Simulation summary

We ran rVV10+U on an atomically thin sheet of NpSeO5 (P21/m, No. 11) (1 layer) and found that its net moment is 0.14 μB per atom. We ran r²SCAN on the (11-20) face of Ta2NbVN4 (P-6m2, No. 187) (7.2 Å film) (remark: doubtful) and found that its net moment is 0.05 μB per atom. When VH4O2I2 (C2/m, No. 12) is calculated with MS-B86bl, the net moment is 0.33 μB per atom. When a thin film exposing the (110) face of TmTl (about 11 Å thick, with Hg for the outermost Tl) is calculated with PBEsol, the net moment is 0.60 μB per atom. We ran PBEsol on the (1 0 0) face of Fe5O8 (C2/m, No. 12) (14.3 Å film) and found that its net moment is 1.07 μB per atom. When the (1 1 0) face of Co2AlSi (P4/mmm, No. 123) (3.8 Å film) is calculated with HSE06 (remark: doubtful), the net moment is 0.67 μB per atom. We ran TPSS on CrAsTe (Pca21, No. 29) and found that its net moment is 1.00 μB per atom. We ran PBEsol on the (010) surface of Ca2FeReO6 (P21/c) (11.1 Å film) (remark: doubtful) and found that its net moment is 0.30 μB per atom. When the (100) surface of MnAu6Ag2 (C2/m) (8.6 Å film) is calculated with HSE06, the net moment is 0.53 μB per atom. When the (0 0 1) face of ScTi5Co6 (Immm, No. 71) (18.9 Å film) is calculated with r2SCAN+rVV10 (remark: doubtful), the net moment is 0.28 μB per atom. When the (10-10) face of Fe5Sn (P-3m1, No. 164) (7.1 Å film) is calculated with HSE06, the net moment is 2.47 μB per atom. We ran r²SCAN on the (0 0 1) face of Fe4B3 (C2/c, No. 15) (3.7 Å film) and found that its net moment is 1.26 μB per atom. When Ni6CoCu2In6 (R-3) is calculated with LDA, the net moment is 0.15 μB per atom. We ran HSE06 on Ti2MnSe6 (C2/m, No. 12) and found that its net moment is 0.34 μB per atom. When Co5RhNi5 (P1, No. 1) is calculated with r²SCAN (remark: doubtful), the net moment is 1.25 μB per atom. When the (010) surface of SrCoTeO5 (C2/c) (9.4 Å film) is calculated with HISS, the net moment is 0.38 μB per atom. When the (0 1 0) face of Sc3FeC4 (Immm, No. 71) (8.6 Å film) is calculated with r²SCAN, the net moment is 0.36 μB per atom. When Fe5As (Cmmm) is calculated with LDA, the net moment is 1.64 μB per atom. We ran AM05+U on åkermanite-type Sr2CuSi2O7 and found that its net moment is 0.08 μB per atom. We ran PBEsol on ErAuSn (P63mc, No. 186) and found that its net moment is 0.87 μB per atom. We ran PBEsol on Y3MnAl3Si2 (P-62m, No. 189) (remark: not the ground state) and found that its net moment is 0.20 μB per atom. When Co2Pt2Ni5 (C2/m, No. 12) is calculated with HSE12 (remark: doubtful: the cell isn't fully relaxed), the net moment is 1.12 μB per atom. We ran HISS on the (001) surface of Cs2IrOCl5 (Cmcm) (4.3 Å film) and found that its net moment is 0.22 μB per atom. When Rb2RhF6 (P-3m1, No. 164) is calculated with r2SCAN+D3(BJ), the net moment is 0.11 μB per atom. We ran r²SCAN on the (11-20) surface of Cs2NaMnH6 (P-3m1) (12.4 Å film) and found that its net moment is 0.20 μB per atom. We ran HSE06 on Yb2CoNi3Si4 (C222) and found that its net moment is 0.24 μB per atom. When Mn2Sn3O8 (C2/m, No. 12) is calculated with WC, the net moment is 0.77 μB per atom. When the (110) surface of Fe3Pd5 (P4/mmm) (9.6 Å film) is calculated with PBEsol, the net moment is 1.39 μB per atom. When Ni2Fe2Co3 (Cm, No. 8) is calculated with r²SCAN, the net moment is 1.72 μB per atom. When the (0 1 0) face of Mn2Fe2Co (Fmmm, No. 69) (7.9 Å film) is calculated with r²SCAN, the net moment is 3.06 μB per atom. When a thin film exposing the (101) face of Ta3WRu2 (about 9 Å thick ({310} on the underlying cubic axes), with Co for the outermost Ru) is calculated with r²SCAN, the net moment is 0.15 μB per atom. When Fe3RuZn12 (Amm2, No. 38) is calculated with r²SCAN (remark: not the ground state), the net moment is 0.38 μB per atom.